Computed values

We ran HSE06+D3(BJ) on hafnium niobium tin sulfide (HfNbSnS₆) (P3̄1c, #163) and found that its calculated bandgap is 0.00 eV.

We ran PET-OMat-S+D3(BJ) (machine-learned potential) on TeAsI (C2/m, #12) and found that its volume per atom is 31.1 Å3/atom.

When SrIrPd (Imma) is calculated with PBEsol (remark: without LO-TO splitting), the top zone-centre optical mode is 216 cm⁻¹.

When MgMoF6 (P63/mmc) is calculated with PET-OMat-S (machine-learned potential), the volume per atom is 14.2 Å3/atom.

When In5Ga2Sb7 (R3m) is calculated with MACE-MPA-0 (machine-learned potential), the isotropic shear modulus μ (Hill approximation) is 19.03 GPa, the isotropic Young's modulus in the Voigt–Reuss–Hill (VRH) scheme is 49.69 GPa, the C11 is 73.65 GPa, the C12 is 29.41 GPa, the C13 is 24.24 GPa and the C33 is 81.28 GPa.

We ran r2SCAN on Ta2Ag9Ni (P4/mmm) (on the lattice of Ta2Pt9Ni) and found that its mean density of states in a window of roughly ±0.4 eV centred on EF is 0.775 states/eV per atom and its spin polarization near the Fermi level is 0.01 %.

We ran WC on PbGeAs₂ (I4̄2d, #122) (using the CdGeAs₂ cell parameters) and found that its mean density of states in a window of roughly ±0.2 eV centred on EF is 0.449 states/eV per atom.

We ran SevenNet-0 (machine-learned potential) on strontium scandium ruthenium oxide (Sr₂ScRuO₆) (P1̄, #2) and found that its volume per atom is 13.1 Å3/atom.

We ran r²SCAN+SOC on yttrium scandium germanide (YSc₂Ge₄) (Immm, #71) (remark: doubtful: it includes the strain energy of another functional's geometry) and found that its heat of formation is -0.76 eV/atom.

When intermetallic MnCoSn (I4mm, #107) is calculated with r2SCAN, the B0 is 98 GPa.

When SrMg2Au2Al2 (R-3m) is calculated with PET-MAD-S 1.6 (machine-learned potential) (remark: without LO-TO splitting), the top zone-centre optical mode is 307 cm⁻¹.

We ran SevenNet-0 (machine-learned potential) on intermetallic RuCu₃Al₆ (P3m1, #156) and found that its heat of formation is -0.35 eV/atom.

When LaY3Zn3Ga (R-3m) (R-3m order with 50% unlike pairs) is calculated with r²SCAN+rVV10+SOC (remark: doubtful: it includes the strain energy of another functional's geometry), the heat of formation is -0.45 eV/atom.

We ran LDA on Tl₂SCl₄Br₂ (I4/mmm, #139) and found that its me* is 0.37 m₀.

When sodium potassium iodide (Na₄KI₅) (R3̄m, #166) (using the Na₄AgI₅ cell parameters) is calculated with HSE06, the calculated minimum direct energy gap is 4.856 eV.

We ran r2SCAN on intermetallic V₇Pd₉ (I4/mmm, #139) and found that its mean density of states in a window of roughly ±0.4 eV centred on EF is 0.985 states/eV per atom.